Simulation summary

H-Ge(111) surface with each top Ge atom singly terminated, etch step (*Ge)SiCl3 + H2O(g) → *GeH + SiCl3(OH)(g) (H2O breaking the last Si-Ge back bond), 1.25 nm² cell by RPBE//r2SCAN+rVV10 (remark: r2SCAN+rVV10 missed its lab check on barriers) → activation energy from the adsorbed state 1.51 eV, E(TS) − E(separated reactants) 1.58 eV, Ea,rev (from adsorbed products) 2.32 eV, effective barrier (largest energy rise from an earlier to a later state along the pathway, including desorption) 1.58 eV
OH/NH-terminated β-Si3N4(0001) (6.0 OH/nm², 6.0 NH/nm²), etch step (*N)2(*NH)SiF + HF(g) → (*N)2SiF2···*NH2 (HF adding across the Si-N back bond (to *NH), with a neighbouring group of the surface as the proton's relay), 1.50 nm² cell by HSE06-D3(BJ)//r2SCAN+rVV10 (remark: r2SCAN+rVV10 missed its lab check on barriers; the surface is metastable, as it has a lower form) → activation energy from the adsorbed state 1.37 eV
dimerized Si0.5Ge0.5(100)-(2×1) with all dimer atoms singly capped by fluorine, etch step H(g) → H (on the site's neighbour Si), with the surface's Si-Si parted (the first reaction of H• near the Si-Si back bond of (*Ge)(*GeF)(*Si)SiF), near the site: one Si that starts bonded to Si at 2.35, Si at 2.36, Si at 2.37 and Ge at 2.40 Å, 1.22 nm² cell by r2SCAN+rVV10 (remark: this method missed its lab check on barriers; another bond may react more easily; no saddle was found; one random arrangement of the alloy; semilocal DFT tends to lower or remove radicals' barriers) → E_act (measured from the beginning of the reaction pathway) 0.00 eV
bare wurtzite ZnO(10-10), ligand transfer O* + SiF4 → O-SiF3* + F*, which hands F to a top Zn atom (originally bonded to 3 O), 1.34 nm² cell by r2SCAN+rVV10 (remark: not checked against measurements; a higher saddle may lie on the way; the saddle covers only a later part of the step) → activation energy from the adsorbed state 0.48 eV, energy of the transition state relative to the isolated reactants -1.43 eV
α-cristobalite SiO2(101) with 4.9 single silanols per nm², reaction O-SiH(NMe2)2* + OH → O-SiH(NMe2)(OH)* + NMe2 (ligand's substitution by a radical; following O-H* + SiH(NMe2)3 → O-SiH(NMe2)2* + HNMe2; the grafted Si is bonded to one O of the surface), 1.63 nm² cell by r2SCAN+rVV10 (remark: not checked against measurements; a higher saddle may lie on the way; an electron probably moves, or a bond changes, on adsorption; the surface has already gained unpaired spins) → activation energy from the adsorbed state 0.23 eV
I-terminated Si(100)-(2×1) (one I per dimer atom), etch step (*Si)2(*SiI)SiI + NH3(g) → (*Si)2(*SiI)Si(NH2) + HI(g) (NH3 replacing I), 1.18 nm² cell by HSE06-D3(BJ)//r2SCAN+rVV10 with a ωB97M-V cluster correction (remark: r2SCAN+rVV10 missed its lab check on barriers; a higher saddle may lie on the way; includes the strain of a crowded layer) → activation energy from the adsorbed state 0.70 eV, E(TS) − E(separated reactants) 0.57 eV, activation energy Ea of the reverse reaction from an intermediate 0.75 eV
fluorinated (111) facet of bixbyite-phase In2O3 with 3.4 bridge-bonded F per nm², etch step *InF + *O + HF(g) + HF(g) → *InF-F + *O-H + HF(g) (HF splitting its H-F bond over InF and O, with a second HF as the proton's relay), at a site with one In that starts bonded to O at 2.15, O at 2.16, O at 2.20, O at 2.25, O at 2.27 and F at 2.28 Å, 1.78 nm² cell by HSE06-D3(BJ)//r2SCAN+rVV10 (remark: not checked against measurements; a barrierless path may exist; a higher saddle may lie on the way; a lower path may exist; no saddle was found) → E_act (measured from the beginning of the reaction pathway) 0.79 eV
otherwise H-covered InN(0001), reaction GeH4(g) + NH2* → NH(GeH3)* + H2(g) (exchange with a surface group; the two bonds swap partners) at a surface In atom, H on three top atoms in four, a neighbouring In bears H, 1.30 nm² cell by ωB97M-V//r2SCAN+rVV10 (remark: not checked against measurements; a lower path may exist; the saddle may be that of another motion; the surface rearranged as it relaxed) → activation energy referenced to an intermediate 1.51 eV, apparent activation energy (TS relative to the separated reactants) 0.51 eV, ΔE‡_rev (referenced to an intermediate) 1.29 eV
hydroxylated α-Al2O3(0001), with 15.3 bridging OH per nm², reaction O-H* + O-W(NtBu)2(NMe2)* → (O)2W(NtBu)2* + HNMe2 (later ligand exchange; following O-H* + W(NtBu)2(NMe2)2 → O-W(NtBu)2(NMe2)* + HNMe2; the grafted W is bonded to one O and two OH of the surface), 1.37 nm² cell by HSE06-D3(BJ)//r2SCAN+rVV10 (remark: r2SCAN+rVV10 missed its lab check on barriers) → activation energy 0.12 eV, activation barrier for the reverse reaction, starting from the adsorbed products 0.12 eV
Hf2Si2O5N2 glass, reaction Hf-O + NH3 → Hf-NH2 + H-O of one molecule with one Hf-O bond, at the bond with the lowest transition state found by r2SCAN+rVV10 (remark: barely checked against measurements; a learned potential made the glass; probably about 0.2 eV too low, to judge by coupled cluster on molecules; the search is unsure in glasses with a metal; includes the molecule's move from another atom, where it may react more easily) → activation energy relative to the molecule's lowest-energy state next to the bond 0.31 eV
porous organosilicate glass (SiCOH) with a CH3:Si ratio of 2:3 (Si27C18O45H54 model), reaction Si-O + H2S → Si-SH + H-O of one molecule with one Si-O bond, at the bond with the lowest transition state found by rev-vdW-DF2 on r2SCAN+rVV10 geometries (remark: barely checked against measurements; the glass is a bond-switching model; probably about 0.2 eV too low, to judge by coupled cluster on molecules) → activation energy relative to the molecule's lowest-energy state next to the bond 1.71 eV